| Crystal | Symmetry | Case | Method | Remark | Result |
|---|---|---|---|---|---|
| Ca-substituted perovskite SrHfO3 (4 Ca on Sr sites per 8 formula units) | - | one quasirandom cell at its zero-stress lattice parameters, Pm space group, pseudocubic axes ordered a ≤ b ≤ c | PBEsol on r²SCAN+rVV10 geometries | not checked against measurements | mean Born effective charge of Hf along a 5.64 e; mean Born effective charge of Hf along b 5.63 e; mean Born effective charge of Hf along c 5.70 e; mean Born effective charge of O along a -2.69 e; mean Born effective charge of O along b -2.70 e; mean Born effective charge of O along c -2.74 e |
| free pair of neutral selenium and yttrium atoms | - | lowest-lying state found, central collision (b = 0), energy in the centre-of-mass frame | scalar-relativistic CCSD(T) | not checked against measurements | distance of closest approach (at 1 eV) 1.863 Å; distance of closest approach (at 3 eV) 1.800 Å; distance of closest approach (at 10 eV) 1.652 Å; distance of closest approach (at 30 eV) 1.429 Å; distance of closest approach (at 100 eV) 1.132 Å; distance of closest approach (at 300 eV) 0.864 Å |
| CH3CHCH2* → CH2CHCH2* + H* on Ir(111) | - | - | rev-vdW-DF2 | this method missed its lab check | activation barrier from the adsorbed reactant 0.54 eV; energy of the transition state relative to the gas-phase reactant -0.82 eV |
| otherwise adsorbate-free Si(001)-(2×1) | - | reaction SnH2* → Sn* + H2(g) (elimination from an adsorbed fragment; the group's H leaves with one of its own H atoms) bridging neighbouring atoms of two dimers in one row (Si and Si), 2.36 nm² slab cell | r²SCAN+rVV10 | a state with two lone dangling bonds may have a lower, spin-polarized form | zero-point correction to the reaction energy (to the separated products) -0.08 eV |
| the gas-phase dissociative ionization e⁻ + SbH2(NHMe) → SbH(NHMe)⁺ + H + 2 e⁻ | - | - | CCSD(T)//ωB97X-D3(BJ) | not checked against measurements | thermochemical threshold energy at 0 K 9.57 eV |
| TaN(001)/a-HfO2/TaN(001) (+4.8 O/nm²) | - | O atom (bonded to 3 Hf at 2.09 to 2.15 Å; 1.9 Å from the defect's centre; 4.3 Å into the amorphous HfO2 from the electrode's outer plane) at an O vacancy (3.8 Å into the amorphous HfO2 from the electrode's outer plane) in a stack | r²SCAN ΔSCF | atoms' shifts narrowly missed their lab check; one small model of the interface; the stack has a lower, rebuilt form; the oxide's binding energies are probably too high | core-level O 1s binding energy (from the Fermi level, calibrated to one measured line) 531.76 eV |
| amorphous GaZnO_x (Ga/Zn = 5/1) | - | Ga atom (with a share of the trapped electrons; neighbours O at 1.90, 1.92 and 1.99 Å; nearest metal Ga at 2.48 Å; 3.2 Å from the defect) at interstitial H (charge -1; as a hydroxyl; nearest metals Ga at 2.6 Å, Zn at 2.7 Å, Ga at 3.1 Å, Ga at 3.2 Å and Ga at 3.3 Å) | HSE06 on r²SCAN geometries | such values missed their lab check; a learned potential made the glass; metals trap two of the electrons, and in HSE06 such forms are almost never as stable as charge +1; includes a lasting rearrangement of the glass | quadrupole coupling C_Q of ⁷¹Ga -33.8 MHz; field-gradient asymmetry η 0.50 |
| Pd2Si | #189 | free-standing wire, 0.58 nm across and running along [2-1-10],, 12 atoms per unit cell, composition Pd8Si4, T = 300 K, transport along the wire axis | r²SCAN | not checked against measurements; partly reconstructed from the ideal cut | ballistic conductance (Fermi level shifted by -0.2 eV) 1.33 G₀; ballistic conductance (Fermi level shifted by -0.1 eV) 1.62 G₀; ballistic conductance (Fermi level shifted by +0.1 eV) 1.73 G₀; ballistic conductance (Fermi level shifted by +0.2 eV) 1.09 G₀ |
| In3AlAs4 | P-43m | Ge on In's site, an ordered alloy, with the pure elements as reservoirs | rev-vdW-DF2 with HSE06 band edges | not checked against measurements | formation energy with Fermi level in mid gap 0.38 eV; most stable charge with Fermi level in mid gap 1 e |
| ionizing collision of an electron with a free GaFBr molecule producing GaBr + F⁺ + 2e | - | - | B2GP-PLYP-D3(BJ)//ωB97X-D3(BJ) | not checked against measurements | thermochemical threshold energy at 0 K 20.52 eV |
| CF2C(O)CHC(CF)O/Cu(111) adsorption system | - | - | RPBE//rev-vdW-DF2 | the same calculation in rev-vdW-DF2 missed its lab check | formation energy (against H2O(g), CH4(g), HF(g) and H2(g)) 13.32 eV |
| half-monolayer (2×1) phase of O in triply coordinated sites on Mo(110) | - | C atom (in C2H5; bonded to 2 H and C, and to 2 Mo of the surface) of reacted ZnEt2 (split into C2H5Zn (on Mo) and C2H5 (on Mo)), adsorbed at a surface density of 0.89 × 10¹⁴ per cm² | PBEsol ΔSCF on r²SCAN+rVV10 geometries | its lab check passed, but had no case like this; other products may be lower | core-level C 1s binding energy (from the Fermi level, calibrated to one measured line) 283.65 eV |
| one Li atom on free-standing 1L 1H-MoS2 with a 21.8°-misoriented 5-7 tilt boundary with S-S bonds | - | at its final position after adsorption | r²SCAN+rVV10 | the spin state depends on the k-mesh | Hirshfeld moment of Li 0.00 μB; net spin moment 3 μB |
| gas-phase dissociation FeCp⁺ → Fe + Cp⁺ | - | - | ωB97M-V//ωB97X-D3(BJ) | not checked against measurements; unsure, as CCSD(T) disagrees | dissociation energy at 0 K 4.16 eV |
| initially bare monoclinic ZrO2(-111), after replacing 0.8 O per nm² by 2 Br each | - | 1.33 nm² cell | RPBE//r²SCAN+rVV10 | - | shift of the vacuum level from the unmodified surface (against the potential deep in the slab) 0.46 eV |
| [Ru(H2O)6]³⁺(aq) + NO3⁻(aq) ⇌ [Ru(NO3)(H2O)5]²⁺(aq) + H2O | - | ligand, in any protonation state: nitrate | PBE0-D3(BJ)/SMD//B3LYP-D4 with 12 explicit outer waters | the same calculation in ωB97M-V/SMD missed its lab check; the method's mean absolute error on like measurements is 2.2 log units | log10 of the binding constant at 25 °C 2.3 |
| amorphous InGaZnO_x (In/Ga/Zn molar ratio 3/2/1) | - | O atom (bonded to 2 In, 1 Ga and 1 Zn at 1.87 to 2.22 Å), quenched, defect-free, sample ID 2 | r²SCAN with semicore states | such values missed their lab check; a learned potential made the glass | quadrupole coupling C_Q of ¹⁷O -1.34 MHz |
| gas-phase reaction SiH3(vinyl) → SiH4 + C2H2 | - | - | ωB97M(2)//PBE0-D3(BJ) | not checked against measurements | activation enthalpy at 298 K (one step) 393.8 kJ/mol |
| the reactant complex of the gas-phase reaction Hf(CH3O)3Cp + Si(NH2)4 → Hf(CH3O)2(NH2)Cp + Si(NH2)3(OCH3) | - | singlet; second reactant: a molecular model of an amino group; surface modeled: silicon nitride | ωB97X-D3(BJ) | - | entropy at 298 K and 1 bar relative to the separated reactants -210.9 J/(mol K); Hf-N distance (additional bond between the two reactants) 2.45 Å; Hf-N Mayer bond order (additional bond between the two reactants) 0.34; total Hirshfeld charge on the first reactant's atoms -0.34 e |
| gaseous Ni(CO)(PF3) | - | name: carbonyl(trifluorophosphine)nickel | binary-encounter-Bethe (BEB) theory on Hartree-Fock orbitals with an ωB97M-V threshold | not checked against measurements; its ionization threshold is unsure; Hartree-Fock's electronic state may differ from DFT's | electron-impact ionization rate coefficient (Maxwellian electrons, kT = 2 eV) 2.2e-16 m³/s; electron-impact ionization rate coefficient (Maxwellian electrons, kT = 3 eV) 1.5e-15 m³/s; electron-impact ionization rate coefficient (Maxwellian electrons, kT = 5 eV) 9e-15 m³/s; electron-impact ionization rate coefficient (Maxwellian electrons, kT = 10 eV) 5.2e-14 m³/s |
| β-Si3N4 | #176 | O(N)–C(Si) complex, charge +1, Cs symmetry, atom: the defect's C, with 3 N as neighbours | r²SCAN | - | on-site force constant (stiffest axis, with all other atoms held) 53.1 eV/Å²; on-site force constant (middle axis, with all other atoms held) 46.8 eV/Å²; on-site force constant (softest axis, with all other atoms held) 20.0 eV/Å² |
| lone Pt atom on a free-standing graphene membrane with a 21.8° tilt grain boundary consisting of pentagons and heptagons | - | - | r²SCAN+rVV10 | this method missed its lab check | binding energy (at its deepest site, against the free atom, positive if bound) 2.22 eV; energy relative to the free atom (at the transition state for passing through) 2.77 eV; energy relative to bulk Pt (at its deepest site) 3.89 eV; energy relative to bulk Pt (at the transition state for passing through) 8.88 eV; energy relative to an adatom on the pristine sheet (at its deepest site) -0.47 eV; energy relative to an adatom on the pristine sheet (at the transition state for passing through) 4.52 eV |
| dried amorphous SiO2, with strained, exposed Si and 1.4 free OH per nm² | - | GeCl4 adsorbed, 1.45 nm² cell | ωB97M-V//r²SCAN+rVV10 | not checked against measurements; one patch of a glass that a learned potential made; the slab has a lower form | molecular adsorption energy (negative if bound) -0.63 eV |
| a 3-atom Pd cluster on Co(0001) | - | lowest form found, unreacted with the surface | r²SCAN+rVV10 | this method missed its lab check; this method wrongly makes the bulk metal magnetic | energy per atom relative to the bulk metal 0.28 eV |